Simulation summary

Within MACE-MPA-0+D3(BJ) (machine-learned potential), cubic potassium hexabromostannate (#225) (+1.5% biaxial strain in the (001) plane, other dimensions held) is found to have a strain energy of 1.321 meV/atom and an avg. in-plane stress (+ = tension) of 0.417 GPa.